Computed values

## gaseous 1-isopropylcyclopentadiene (iPrCpH), C atom (bonded to 3 C), in the isolated-molecule limit
PBEsol ΔSCF on r2SCAN+rVV10 geometries results
core-level C 1s binding energy (from the vacuum level, calibrated to one measured line): 289.97 eV
core-level C 1s binding-energy shift (relative to C bonded to 4 H in gaseous CH4): -0.87 eV

## splitting of surface-bound SiO into adsorbed oxygen and silicon atoms on Al/Rh-terminated RhAl(110)
r2SCAN+rVV10//rev-vdW-DF2 results
remark: not checked against measurements
reaction energy (each species adsorbed separately): 0.42 eV

## the gas-phase reaction Ru(MeCp)2 → Ru(MeCp) + MeCp
a collision-limit estimate on PBE0-D3(BJ) results
remark: not checked against measurements
log10 of an upper bound on the high-pressure rate constant in s⁻¹ (200 °C): -40.5
log10 of an upper bound on the high-pressure rate constant in s⁻¹ (300 °C): -29.6
log10 of an upper bound on the high-pressure rate constant in s⁻¹ (400 °C): -22.0

## isolated neutral Mo–Mo atom pair, lowest-lying state found, unrestricted orbitals
scalar-relativistic r2SCAN results
remark: spin-contaminated, so the true ground state's may differ
net number of unpaired spins (1.5 Å apart): 0.00
net number of unpaired spins (1.6 Å apart): 0.00
net number of unpaired spins (1.8 Å apart): 0.00
net number of unpaired spins (2 Å apart): 0.00

## indium monophosphide, substitutional gold impurity at the indium site (Au(In)), charge state 0, 2 unpaired spins, defect concentration 1e20 cm⁻³
PBEsol (partly with r2SCAN force constants) + T-matrix and Boltzmann transport results
remark: the same calculation in r2SCAN missed its lab check; leaves out scattering by the defect's spin or reorientation; from a small supercell, whose images affect the defect strongly; sensitive to a small gap between the defect's levels
mean phonon-defect scattering rate (0.5 THz): 1.4 ns⁻¹
mean phonon-defect scattering rate (1 THz): 130 ns⁻¹
mean phonon-defect scattering rate (1.5 THz): 84 ns⁻¹
mean phonon-defect scattering rate (2 THz): 65 ns⁻¹
mean phonon-defect scattering rate (3 THz): 19 ns⁻¹

## (101) surface of α-cristobalite SiO2 with a single-silanol density of 4.9 nm⁻², C atom (in C13H17Hf; bonded to 3 H and Hf) of the adsorbed product of the step O-H* + Hf(MeCp)2Me(OMe) → O-Hf(MeCp)2Me* + MeOH, θ = 0.61 nm⁻²
r2SCAN on r2SCAN+rVV10 geometries results
remark: the product may have lower forms
Bader charge of C (ground state): -0.44 e
Bader charge of C (with the core hole, counting its charge): -1.22 e
adsorbate's gain of Bader electrons with the core hole (which overstates the charge transfer): 0.09

## C-type scandium sesquioxide, substitutional indium impurity at the scandium site (In(Sc)), site 8a, first coordination shell 6 × O, average site–O distance 2.12 Å
r2SCAN with HSE06 band edges results
remark: the host's gap may be too narrow
transition level above valence band (0/-2): 5.18 eV
transition level below conduction band (0/-2): 0.51 eV

## clean W(110), H2 adsorbed on a full inhibitor layer of butanal (bound by butanal → C4H7O* + ½ H2; 4.0 per nm²), 1.48 nm² surface unit cell, gas-phase pressure of 10 Pa
transition-state theory on optB88-vdW//r2SCAN+rVV10 results
remark: r2SCAN+rVV10 missed its lab check on layers' densities and losses
log10 of the equilibrium fractional coverage by the intact molecule, ignoring reactions (250 °C): -8.0

## Si(100)-(2×1), with one H on each dimer atom, etch step H2O2(g) → H2O (near the surface, with no covalent bond to it) + O (on its neighbour Si and the site's own Si), with the surface's Si-Si (the named bond) parted (the first reaction of H2O2 near the Si-Si back bond of (*Si)2SiF2; once the site has reacted with 1 HF), 1.18 nm² cell
HSE06-D3(BJ)//r2SCAN+rVV10 results
remark: r2SCAN+rVV10 missed its lab check on barriers; another bond may react more easily
activation barrier (from the adsorbed state): 0.84 eV
transition-state energy (relative to the separated reactants): 0.56 eV
reverse barrier: 6.00 eV
overall barrier (largest rise from any state to a later one): 0.84 eV

## TiN (Fm-3m), A step (close-packed, with a square microfacet) on the N-ended (111) surface, unreconstructed, one layer high, from the vicinal (112) surface with terraces 6.9 Å wide, lowest-energy edge termination in PBEsol at midway chemical potentials, whose least coordinated atom is N with 3 neighbours, with 0.33 fewer N atoms per period than the crystal and its terraces would have
LDA on rescaled PBEsol geometries results
remark: the same calculation in r2SCAN+rVV10 missed its lab check; the unreconstructed terrace may be unstable against steps
step formation energy per period (chemical potentials midway between the pure elements' limits): -852 meV
step formation energy per length (chemical potentials midway between the pure elements' limits): -288.1 meV/Å
step formation energy per period (Ti-rich, at pure Ti's chemical potential): -1578 meV
step formation energy per period (N-rich, at pure N's chemical potential): -126 meV

## Rh(CH2CHCH2)2* dissociation to Rh(CH2CHCH2)(CH2CHCH)* + H* at the (211) surface of rhodium
harmonic transition-state theory on rev-vdW-DF2 results
remark: this method missed its lab check on barriers
log10 of the forward rate constant in s⁻¹ (200 °C): 8.4
log10 of the forward rate constant in s⁻¹ (300 °C): 9.3
log10 of the forward rate constant in s⁻¹ (400 °C): 9.9
log10 of the backward rate constant in s⁻¹ (300 °C, per site at unit coverages): 5.4

## elemental ruthenium (#194), vacancy-mediated migration of copper, on the Ru sublattice, in a pair with one Ru vacancy
DFT-r2SCAN results
Bader charge of Cu (in the lowest state): 0.06 e
magnetic moment of Cu (in the lowest state): 0.0 μB
relaxation volume (in the lowest state): -5.3 Å³
shortest Cu-Ru distance (in the lowest state): 2.62 Å

## Al (Fm-3m), interstitial N, in the lowest form on its migration path
DFT-r2SCAN results
remark: the same calculation in PBEsol missed its lab check
relaxation volume: 11.6 Å³

## wurtzite AlN (P63mc), Si on Al's site, charge 0, spin 1/2, about Cs symmetry
DD-PBE0 on HSE06 geometries results
remark: this charge is never the stable one
net spin on all the Al atoms: 0.39 electrons
net spin on all the N atoms: 0.38 electrons
net spin on all the Si atoms: 0.23 electrons

## low-density amorphous InGaZnO4 (5.53 g/cm³), Ga atom (bonded to 4 O; 2.84 Å from the defect) at interstitial H (charge +1; as a hydroxyl; nearest metals In at 2.6 Å, In at 2.6 Å, In at 2.7 Å, Ga at 2.8 Å and Ga at 2.8 Å)
HSE06 on r2SCAN geometries results
remark: such values missed their lab check; a learned potential made the glass; includes a lasting rearrangement of the glass
quadrupole coupling C_Q of ⁷¹Ga: -10.4 MHz

## Co_6/θ-TaN(0001)-Ta (clean surface, Ta-terminated), lowest-energy structure found, unreacted with the surface
DFT-PBEsol results
remark: the same calculation in r2SCAN+rVV10 missed its lab check
binding energy per atom against isolated adatoms (positive if bound): 0.10 eV
energy per atom relative to the bulk metal: 0.05 eV
binding energy per atom against free atoms (positive if bound): 5.77 eV
energy to split into adsorbed clusters of 4 and 2 atoms: 0.67 eV
energy to split into adsorbed clusters of 3 and 3 atoms: 0.61 eV

## initially clean wurtzite ZnO(10-10) surface after adsorption of 6.0 H atoms per nm², reaction H(g) → H(surface), 1.34 nm² supercell
HSE06//r2SCAN+rVV10 results
remark: not checked against measurements
mean reaction energy (from zero up to this coverage): -2.47 eV

## stack of α-In2Se3-type In2S3 (fourfold side up), α-In2Se3-type In2S3 (fourfold side down) and α-In2Se3-type In2S3 (fourfold side down) (bottom to top) in AcBbA BaAcB AbBcA stacking, atomic planes listed from the bottom, A/B/C for anions and a/b/c for cations
optB86b-vdW results
remark: not checked against measurements; rough, as the gap is nearly or fully closed
spacing between the facing atomic planes of layers 1 and 2 (from the bottom): 3.000 Å
spacing between the facing atomic planes of layers 2 and 3 (from the bottom): 2.927 Å

## surface-hydroxylated m-HfO2(-111) (2.3 OH_t and 2.3 OH_br per nm²), C atom (bonded to 3 F and C) of intact adsorbed CF3COOH, θ = 0.76 nm⁻²
r2SCAN ΔSCF on r2SCAN+rVV10 geometries results
remark: not checked against measurements; at best metastable, as a reacted form is lower; a bond of the surface opens
core-level C 1s binding-energy shift (relative to C bonded to 3 F and C in gaseous CF3COOH): -2.29 eV
initial-state part of the C 1s shift (relative to C bonded to 3 F and C in gaseous CF3COOH): -0.93 eV
final-state (screening) part of the C 1s shift (relative to C bonded to 3 F and C in gaseous CF3COOH): -1.36 eV

## diamond-cubic Ge (Fd-3m), interstitial Zn, neutral
HSE06 (partly with r2SCAN force constants) + T-matrix and Boltzmann transport results
remark: the same calculation in r2SCAN missed its lab check; from a small supercell, whose images affect the defect strongly
lattice thermal conductivity at 300 K (1e17 defects/cm³): 66.4 W/(m K)
lattice thermal conductivity at 300 K (1e18 defects/cm³): 65.5 W/(m K)
lattice thermal conductivity at 300 K (1e19 defects/cm³): 59.5 W/(m K)
lattice thermal conductivity at 300 K (1e20 defects/cm³): 40.6 W/(m K)
lattice thermal conductivity at 300 K (1e21 defects/cm³): 17.9 W/(m K)

## ring fragment cyclo[CH2CH2CH2CH2CH] adsorbed on the Al-terminated RuAl(100) facet
rev-vdW-DF2 results
shortest bond from adsorbate C to surface Al: 2.04 Å
longest C-C bond length within the adsorbate: 1.55 Å

## TaP (I41md)
rev-vdW-DF2 results
remark: not checked against measurements
formation energy (from solid Ta and black phosphorus): -0.97 eV/atom

## amorphous Ga2O3, Ga atom (neighbours O at 1.81, 1.86, 1.87 and 1.89 Å; nearest metal Ga at 2.93 Å; 4.45 Å from the defect) at an O vacancy (charge +1; the missing O was bonded to 3 Ga; nearest metals Ga at 1.7 Å, Ga at 1.7 Å, Ga at 2.5 Å, Ga at 3.1 Å and Ga at 3.1 Å)
HSE06 on r2SCAN geometries results
remark: not checked against measurements; a learned potential made the glass; this method's Ga and In couplings were 30 to 70% too small in two measured radicals; the isotropic part lacks core polarization; this form is never the stable one in HSE06
isotropic ⁶⁹Ga hyperfine coupling: 45.1 MHz
principal ⁶⁹Ga hyperfine value (smallest in size): 43.7 MHz
principal ⁶⁹Ga hyperfine value (middle in size): 43.9 MHz
principal ⁶⁹Ga hyperfine value (largest in size): 47.6 MHz

## a free-standing (001) film of 6 cation layers cut from polar orthorhombic (Pca21) Hf0.5Zr0.5O2, polar axis c, Hf and Zr in alternate planes, with 2 × (OH⁻ added on the positive face and H⁺ added on the negative face) per 26 Å² cell, faces named by its polarization as cut
HSE06 on r2SCAN+rVV10 geometries results
remark: not checked against measurements; the film left that phase as it relaxed, and what it became depends on the search; rough, as the bare film leaves this phase
energy change from the bare film (per pair of charges put on the faces, taking up H2O, negative if favorable): -1.990 eV

## Ru in place of one Si atom 1.5 Å below the Si-terminated IrSi(011) surface, axes b < a < c
RPBE on rescaled rev-vdW-DF2 geometries results
remark: the same calculation in rev-vdW-DF2 missed its lab check on pure metals; a whole plane shifted sideways, so it may depend on the slab's size; reference state: a whole plane shifted sideways, so it may depend on the slab's size
segregation energy (from the like site 4.5 Å deep, negative if this site is favored): -0.35 eV

## clean Cu(111), reaction Ru(EtCp)(dmpd) → Ru(EtCp)* + dmpd* (Ru(EtCp)(dmpd) = (2,4-dimethylpentadienyl)(ethylcyclopentadienyl)ruthenium), surface cell area 0.88 nm²
RPBE//r2SCAN+rVV10 results
remark: not checked against measurements
reaction energy (from the separated reactants to the adsorbed products, with the surface annealed): 2.21 eV

## monolayer MoTe2 with an adsorbed Ir_4 cluster, unreacted on the surface
DFT-PBEsol results
remark: the same calculation in r2SCAN+rVV10 missed its lab check; rests on an intact structure that is metastable against reacting with the surface; the flat form isn't level
energy of the heaped or upright form less the flat-lying form: -1.18 eV

## SiH4 adsorbed on Ru/Si-terminated CsCl-type RuSi(110)
rev-vdW-DF2 results
remark: some starts fell apart, so it may be short-lived
shortest bond from adsorbate Si to surface Ru: 2.46 Å
shortest bond from adsorbate H to surface Ru: 1.69 Å
longest Si-H bond length within the adsorbate: 1.80 Å

## Sb-substituted polar orthorhombic HfO2 with Sb on 18.8% of cation sites and 4.69% of the O sites vacant to compensate it, stress-free, one Hf26Sb6O61 SQS, monodomain, 1 = long axis, 3 = polarization direction with fluorite as the nonpolar reference
DFT-PBEsol results
remark: not checked against measurements
elastic constant C44: 76 GPa
elastic constant C55: 44 GPa
elastic constant C66: 94 GPa

## tetragonal (P42/nmc) HfO2 with N on 3.12% of the anion sites and F on 3.12% of the anion sites, fully relaxed Hf32O60N2F2 supercell
DFT (LDA) results
remark: not checked against measurements; the tetragonal cell is distorted, and is tetragonal only on average
mean optical permittivity: 5.19

## Cl at the Σ13 (510)[001] symmetric tilt grain boundary in bcc Mo, one solute atom per 0.76 nm²
DFT-PBEsol results
remark: only its sign in r2SCAN was checked against measurements
Rice-Wang change in the work of separation per solute atom (negative if embrittling) (solute left where the cleavage finds it): -3.13 eV

## vacant O site at the 180° domain wall lying in the (010) plane of the polar o-phase (Pca2₁) of Hf0.5Zr0.5O2, with the tetragonal pattern reversed and the polar layers in register, which is locally Pbca, cations ordered in planes that alternate along c, at +1% biaxial strain across the polar axis, charge 0, defect at (0.25, 0.25, 0.25) of the non-polar parent's cell, 4-fold O site, one defect per 53 Å² of wall, wall moving with oxygen crossing the cation plane
r2SCAN on r2SCAN+rVV10 geometries results
remark: not checked against measurements
barrier for the wall to step through the defect (easier direction): 0.856 eV
barrier for the wall to step through the defect (harder direction): 0.866 eV
highest overall climb for the wall to pass the defect (easier direction): 0.856 eV
highest overall climb for the wall to pass the defect (harder direction): 0.866 eV
barrier for the same area of wall without the defect: 0.820 eV